{"compound": "CsOTe2Ti2", "space_group": "P4/mmm", "method": "DFT-LDA", "TD-DFT reflectivity R at λ = 58.4 nm [%]": 6.4, "TD-DFT reflectivity R at λ = 30.4 nm [%]": 0.44, "attenuation length at a wavelength of 58.4 nm from time-dependent DFT [nm]": 18.1, "attenuation length at a wavelength of 30.4 nm from time-dependent DFT [nm]": 19.2}
{"compound": "Co2O6SrTh", "space_group": "P1", "method": "DFT-LDA", "TD-DFT reflectivity R at λ = 58.4 nm [%]": 9.4, "TD-DFT reflectivity R at λ = 30.4 nm [%]": 2.35, "attenuation length at a wavelength of 58.4 nm from time-dependent DFT [nm]": 6.9, "attenuation length at a wavelength of 30.4 nm from time-dependent DFT [nm]": 13.7}